First-principles data

Crystal & Space group & Case & Theory & Remark & Result \\
\hline
(111) surface of silicon with one H atop every top-layer Si atom & - & etch step (*Si)SiF3 + HF(g) + NH3(g) → *SiH + NH3(g) + SiF4(g) (HF breaking the last Si-Si back bond, with NH3 as the proton's relay; once the site has reacted with 2 HF), surface unit cell of 1.15 nm² & transition-state theory on r2SCAN+rVV10 & this method missed its lab check on barriers & log10(k/s⁻¹) from the adsorbed state at 25 °C 3.0; log10(k/s⁻¹) from the adsorbed state at 250 °C 6.1; log10(k/s⁻¹) from the adsorbed state at 600 °C 7.6 \\
TiSi & Pnma & 0.2 at.% excess Ti & RPBE + dilute-defect thermodynamics & the same calculation in r2SCAN missed its lab check on diffusion in compounds & effective Arrhenius activation energy at 300 °C for vacancy-mechanism diffusion along [010] via V_Si, vacancy formation included 1.25 eV; effective Arrhenius activation energy at 300 °C for vacancy-mechanism diffusion along [010] via V_Ti, vacancy formation included 6.45 eV; Q_eff ∥ b (300 °C, Ti antisite-vacancy pair, formation + migration) 1.28 eV; effective E_a of diffusion by the divacancy mechanism at 300 °C, b direction, sum of formation and migration energies 4.69 eV; effective Arrhenius activation energy at 300 °C for interstitial diffusion of Si along [010], defect formation included 7.00 eV \\
gaseous Y(MeCp) & - & name: (methylcyclopentadienyl)yttrium & ωB97X-D3(BJ) & a ground state's spin is unsure & ZPE 3.055 eV \\
In-Ga-Zn oxide (amorphous, 4:1:1 metal atomic ratio) & - & O atom (bonded to 2 In and 1 Ga; 3.95 Å from the defect) at an O vacancy holding one H (charge -1; as H on metal; the missing O was bonded to 4 In; nearest metals In at 1.8 Å, In at 2.0 Å, In at 2.6 Å, In at 2.8 Å and In at 3.4 Å) & HSE06 on r2SCAN geometries & such values missed their lab check; a learned potential made the glass; it may ionize in a larger cell; metals trap two of the electrons, and in HSE06 such forms are almost never as stable as charge +1 & C_Q (e²qQ/h) of ¹⁷O -2.14 MHz \\
the gas-phase dissociation GaCl(OEt) → GaCl + OEt & - & - & B2GP-PLYP-D3(BJ)//ωB97X-D3(BJ) & not checked against measurements; a structure keeps a stray imaginary mode & bond dissociation energy at 0 K 1.54 eV \\
β-Ga₂O₃ & C2/m & vacancy-N pair (V_{O}–N_{O}), charge +1, on the Ga site with 4 O at 1.84 to 1.87 Å, the O site with 4 Ga at 1.87 to 2.08 Å and the O site with 4 Ga at 1.87 to 2.08 Å, atom: O with 4 Ga at 1.89 to 2.06 Å, 2.1 Å from the defect & HSE06 ΔSCF on r2SCAN geometries & such values missed their lab check & O 1s binding energy shift with respect to the corresponding site in the pristine bulk 0.93 eV; O 1s BE shift referenced to the mean over O sites in the pristine host 0.70 eV \\
GaAs & F-43m & substitutional Si on the Ga site at the As-core 30° Shockley partial, Burgers vector 1/6⟨112⟩, line along ⟨110⟩, glide plane (111), core structure: glide set, with its core atoms paired along the line, one defect per 16.0 Å of line & HSE06 on r2SCAN geometries & not checked against measurements; includes the potential of a charged line, which depends on the cell & +1/-1 charge-state transition energy at the dislocation core, referenced to the bulk valence band edge 0.69 eV \\
cubic BN & - & H at an interstitial site (Hᵢ), charge 0, spin 1/2, about C3v symmetry, nucleus: N with 4 B at 1.51 to 1.57 Å, 1.51 Å from the atom with the most spin, mean of 3 alike & r2SCAN on HSE06 geometries & - & e²Qq/h (¹⁴N) 0.78 MHz; N↑ − N↓ in the atom's Voronoi cell 0.011 electrons \\
single gas-phase pair of neutral S and Ba atoms & - & lowest state identified, spin-unrestricted SCF & scalar-relativistic CCSD(T) & unlike r2SCAN's & N_α − N_β at R = 1.3 Å 0.00 \\
F on O's site in amorphous Ga-Zn oxide (Ga:Zn = 2:1) & - & at an O site originally bonded to Ga at 1.85 Å, Ga at 1.90 Å, Ga at 1.90 Å & HISS & a learned potential made the glass; not checked against measurements; one site in one model & incorporation energy of ½F₂ into the O vacancy (initial charge 0, final charge +1, Fermi energy at the CBM, negative if exothermic) -3.19 eV; incorporation energy of ½F₂ into the O vacancy (initial charge +2, final charge +1, Fermi energy at the CBM, negative if exothermic) -5.37 eV \\
aqueous cleavage of the Si-N bond of Si(NH2)3-N(SiH3)2 (a cluster model of silicon nitride) by acetic acid & - & 1 M etchant, 3 more waters treated explicitly, associative channel & ωB97M-V/C-PCM//B3LYP-D4 & this method missed its lab check & ΔG of the reactant complex vs. separated reactants (25 °C) 18.4 kJ/mol; Gibbs free energy of the first transition state (Si-O bond formation) relative to the separated reactants at 25 °C 72.9 kJ/mol; relative Gibbs energy of intermediate 1 (adduct, 25 °C, separated reactants = 0) 26.4 kJ/mol; ΔG(TS2, 3 H transfers) vs. separated reactants at 25 °C 76.5 kJ/mol; free energy of intermediate 2 (an adduct) with respect to the isolated reactants at 25 °C -30.5 kJ/mol; G_rel of the 3rd TS (Si-O bond-forming step, T = 25 °C, zero at separated reactants) 21.9 kJ/mol \\
NiSi₂ & Fm-3m & (111) surface, outer planes as cut: Si/Ni/Si/Si at depths of 0.0/0.8/1.6/3.1 Å & r2SCAN+rVV10//rev-vdW-DF2 & not checked against measurements & surface energy per unit area 1.4 J/m^2 \\